* ZnMg$_{6}$Ba$_{2}$ (C2/m): DFT-r2SCAN imaginary part of the interband dielectric function at 3 eV 6.8, imaginary part of the interband dielectric function at 5 eV 1.7
* Sn$_{2}$Ca$_{8}$Ge (C2/m): DFT-r2SCAN calculated band-gap energy (incl. SOC) 0.00 eV
* C$_{30}$H$_{32}$N$_{2}$O$_{8}$ (P$\bar{1}$): r2SCAN+rVV10 shifted to the HSE06 gap n (λ = 589 nm, E at 8° to a) 1.59, refractive index at 589 nm for light polarized at 9° to b 1.90, 589 nm refractive index for polarization 34° off the c-axis 2.17
* Cr$_{2}$CuSrO$_{8}$ (P$\bar{1}$): r2SCAN+U E$_{hull}$ 60 meV atom⁻¹, volumetric mass density 4.24 g/cm³
* Ba11InSb9 (Iba2): r2SCAN+rVV10 shifted to the HSE06 gap refractive index along the a axis at 589 nm 3.78, refractive index n$_{b}$ at 589 nm 4.19, refractive index at 589 nm for light polarized along c 3.76
* AlZn$_{2}$Ag$_{9}$ (P4/mmm): DFT-r2SCAN imaginary part of the interband dielectric function at 0.5 eV 91, imaginary part of the interband dielectric function at 0.75 eV 29, imaginary part of the interband dielectric function at 1 eV 12, imaginary part of the interband dielectric function at 1.25 eV 6.3, imaginary part of the interband dielectric function at 1.5 eV 3.7, imaginary part of the interband dielectric function at 2 eV 6.6
* CuO (P42/mmc): DFT-r2SCAN magnetization M 0.00 μB/atom
* Sn$_{5}$Mg$_{3}$ (P4/mmm): DFT-r2SCAN 400–700 nm absorption cross section per volume of a sphere in water in the small-particle limit 6.8 μm²/μm³, 700–1350 nm absorption cross section per volume of a sphere in water in the small-particle limit 1.4 μm²/μm³
* LaNiRhB2C (I-4m2): DFT-r2SCAN ε$_{1}$ at 633 nm 4.0, imaginary part of the relative permittivity at 633 nm 19
* NbInF$_{5}$ (Imma): DFT-HSE06 calculated direct gap E$_{g}$^dir 2.39 eV
* Os$_{2}$Y$_{5}$O$_{12}$ (C2/m): DFT-r2SCAN electron effective mass m* 8.90 m_0
* VTa$_{2}$S$_{6}$ (Cm): r2SCAN+rVV10 calculated direct gap E$_{g}$^dir 0.57 eV, calculated band-gap energy (incl. SOC) 0.46 eV
* TaNiPdPt (I-4m2): DFT-r2SCAN electric field gradient V$_{zz}$ at Ta -6.98 ×10²¹ V/m², η of the EFG at Ta 0.00, Ta quadrupolar coupling constant C$_{Q}$ (absolute value) 535 MHz, highest Ta NQR frequency 115 MHz, electric field gradient V$_{zz}$ at Ni -5.76 ×10²¹ V/m², η of the EFG at Ni 0.00
* C$_{13}$H$_{10}$BF$_{2}$N$_{3}$ (Cc): r2SCAN+rVV10 N 2p PDOS per atom integrated over occupied states 3.5, occupied N 2p band center relative to the valence band maximum -5.78 eV, F 2p PDOS per atom integrated over occupied states 5.5, occupied F 2p band center relative to the valence band maximum -4.91 eV
* C$_{22}$H$_{32}$N$_{6}$O$_{6}$ (P$\bar{1}$): r2SCAN+rVV10 shifted to the HSE06 gap long-wavelength limit of the optical refractive index n$_{∞}$ 1.70, high-frequency relative permittivity 2.88, index of refraction n for 589 nm light 1.73, optical anisotropy Δn in the long-wavelength limit 0.284, optical birefringence at 589 nm 0.317, constringence 30
* Cu$_{2}$BaSbAs (P4/nmm): DFT-r2SCAN mean imaginary part of the interband dielectric function from 800 to 2500 nm 19